Within GGA-PBEsol, a random distribution of interstitial boron in CuAl$_2$ in I4/mcm (2.9 per 100 lattice sites) (remark: the interstitials may not be on their most stable site) is found to have a shortest distance from B to the nearest B of 3.46 Å, a shortest distance from B to the nearest Cu of 2.12 Å, a shortest distance from B to the nearest Al of 2.07 Å, a shortest distance from Cu to the nearest Cu of 2.36 Å, a shortest distance from Cu to the nearest Al of 2.39 Å and a shortest distance from Al to the nearest Al of 2.54 Å.